Simulation summary

crystal; symmetry; system; functional; energy given off on taking up O2 [eV per molecule]; mass that the first step takes up as O2 [%]
Au2BaH; P-6m2; species: O2; r2SCAN meta-GGA; 7.45; 3.0
V3CP; Cmcm; species: O2; r2SCAN meta-GGA; 7.99; 2.0
Ca4MgRh6Sb6; Im-3m; species: O2; r2SCAN meta-GGA; 10.13; 0.9
SnPb2Ca; P4/mmm; species: O2; r2SCAN meta-GGA; 9.64; 1.4
Au2Ca2Ba3Te2; R-3m; species: O2; r²SCAN+rVV10; 12.86; 0.7